First-principles data

- baddeleyite-type HfO2, defect pair of hafnium-site niobium and nitrogen at an interstitial site, charge -1, spin 1/2, about C1 symmetry, nucleus: Hf with 7 O at 2.05 to 2.24 Å, 4.09 Å from the atom with the most spin: DD-PBE0 on HSE06 geometries (remark: this charge is never the stable one) site spin magnetisation (Voronoi-cell integration) 0.003 electrons
- wurtzite GaN (space group P63mc), vacancy on Ga's site, charge -3: r²SCAN + T-matrix (remark: not checked against measurements; the defect's scattering is probably a little low; a charged defect's resonance can depend on the cell's size; a lower structure may have been missed; this charge state may not be the stable one) lowest frequency of resonant phonon scattering, identified from phase shifts, sharp or broad 4.1 THz
- the reaction Ni(CO)* → Ni* + CO* on Si-terminated NiSi2(111) precovered with 10.4 Si per nm², 1.15 nm² cell: r²SCAN+rVV10//rev-vdW-DF2 (remark: the same calculation in rev-vdW-DF2 missed its lab check on clean surfaces' barriers; the surface itself rearranges; it binds differently on the clean surface; the clean surface's value is doubtful) TS energy shift, covered minus clean surface, gas-referenced 0.46 eV
- 4H-SiC (space group P63mc), Ni on Si's site, 4H polytype, hexagonal (h) Si site, charge -2, 2 unpaired electrons, no free-carrier scattering, 1e20 defects/cm³, averaged over directions: r²SCAN + T-matrix and Boltzmann transport (remark: this method missed its lab check on dopants that give free carriers; the defect's scattering is probably a little low; leaves out scattering by the defect's spin or reorientation) lattice thermal conductivity κL at room temperature including only the force-constant perturbation of the defect 209 W/m·K
- reaction of adsorbed cyclo[C(O)CHCH2CHCHCHCHCH] with adsorbed O to adsorbed cyclo[C(O)CCH2CHCHCHCHCH] and OH on Rh(100): optB88-vdW//rev-vdW-DF2 (remark: the same calculation in rev-vdW-DF2 missed its lab check) ΔE‡ from the separately adsorbed reactants 1.03 eV
- ScAl (space group Pm-3m), aluminum-site tantalum, chemical potentials bounded by the elemental phases or spontaneous vacancy formation, competing compounds not considered: r²SCAN (remark: not checked against measurements) Ta impurity formation energy in the Sc-rich limit, referenced to bulk Ta -0.38 eV, Ta impurity formation energy in the Al-rich limit, referenced to bulk Ta 0.61 eV
- Li-Sc codoped zincblende ZnO with 4.17% and 4.17% of the cations replaced, respectively, cell and ions relaxed to zero stress, single Zn44Li2Sc2O48 SQS cell: r²SCAN+rVV10 effective coordination number (ECN) of O 4.0, average first-shell bond length of O 1.967 Å
- a single W adatom on two layers of pseudomorphic Zn on Cu(111): RPBE (remark: the same calculation in r2SCAN+rVV10 missed its lab check on metal adatoms; the adatom is metastable, as it's lower once it enters or rearranges the surface; functionals disagree on its spin; the added element's arrangement is assumed) adatom adsorption energy E_ads (gas-phase atom as zero, negative if bound) -2.740 eV
- (101) surface of α-cristobalite SiO2 with a single-silanol density of 4.9 nm⁻², C atom (in a molecule with no bond to the surface; bonded to 3 H and C; one of 3 alike) of intact adsorbed dicobalt hexacarbonyl tert-butylacetylene, adsorption density 0.61 nm⁻²: r²SCAN on r²SCAN+rVV10 geometries ground-state QTAIM charge of C -0.02 e, QTAIM charge of C in the presence of the core hole, including the hole's charge -1.10 e, gain in QTAIM electron population of the adsorbate due to the core hole (exaggerates the charge transfer) 0.03, range of initial-state C 1s core-level shifts among like atoms (max − min) 0.08 eV
- H_i near the a-HfO2/1L-WS2 interface, site in a-HfO2 at 5.6 Å from interface no. 2, bound to 1 O in the +1 state and to 3 Hf in the -1 state: r²SCAN+rVV10 (remark: one site in one model; one charge is only metastable; its depth differs with its charge; the same calculation in HSE06 missed its lab check) ε(+1/-1) − E_VBM (monolayer WS2) 2.27 eV
- zinc-blende CdTe (space group F-43m), defect pair of tellurium-site chlorine and cadmium-site indium, C3v-symmetric defect, net charge 0: r²SCAN average distance between the defect Cl and its 3 neighbouring Cd atoms in a supercell of 64 lattice sites sampled at a single k-point 2.752 Å, net spin magnetic moment 0 Bohr magnetons
- interstitial O near the interface of amorphous Al2O3 on amorphous InGa3Zn2O8, 4.4 Å into the amorphous InGa3Zn2O8 from interface 1, bonded to 1 In + 2 O at charge +2, bonded to 1 Ga + 1 In + 1 Zn at charge -2: HISS (remark: one site in one model; its depth differs with its charge; the same calculation in HSE06 missed its lab check) disproportionation energy U_eff for 2 D^q → D^(q+1) + D^(q−1), q = +1 0.26 eV
- tetragonal (P4mm) PbZr0.5Ti0.5O3(001) sandwiched between short-circuited Cu(001) electrodes, 16 cation planes thick, ending in (Zr,Ti)O2 below and PbO above, ordered alloy, fcc Cu strained to fit the film, single domain, polarized away from the top interface, planes counted from the interface that the polarization points away from: r²SCAN+rVV10 (remark: not checked against measurements; an interface reacted) layer-resolved out-of-plane cation–anion polar shift (cation layer 13) 0.45 Å, layer-resolved out-of-plane cation–anion polar shift (cation layer 14) 0.34 Å, layer-resolved out-of-plane cation–anion polar shift (cation layer 15) 0.42 Å, layer-resolved out-of-plane cation–anion polar shift (cation layer 16) 0.37 Å
- Si2N2O (space group Cmc21), F on O's site next to P on Si's site, charge 0, C1 symmetry, atom: the defect's F, with 1 Si as neighbours: RPBE at r²SCAN's lattice Einstein frequency along the stiffest axis (all other atoms fixed) 697 cm⁻¹
- amorphous indium zinc oxide with an atomic In:Zn ratio of 2:1, O atom (bonded to 3 In; 3.74 Å from the defect) at an O vacancy (charge 0; the missing O was bonded to 3 In; nearest metals In at 1.7 Å, In at 2.3 Å, In at 2.5 Å, In at 3.0 Å and In at 3.2 Å): LAK on r²SCAN geometries (remark: such values missed their lab check; a learned potential made the glass; the structure isn't a minimum in HSE06) oxygen-17 quadrupolar coupling C_Q 5.29 MHz
- amorphous phase of CaMgSi2O6, reaction Ca-O + HF → Ca-F + H-O of one molecule with one Ca-O bond, at one 2.45 Å bond picked for a low product, with the attacked Ca bonded to 5 O, and the leaving O to 1 Si, 1 Mg and 1 Ca at angles of 98° and 137° to the bond, in the product: r²SCAN+rVV10 (remark: a learned potential made the glass; other bonds change too; the molecule falls apart with no barrier) Bader atomic charge Q of the attacked calcium centre 1.64 e, leaving O Bader charge -1.52 e, Bader charge on the F atom of the molecule -0.86 e, Bader charge on the transferred H atom 0.68 e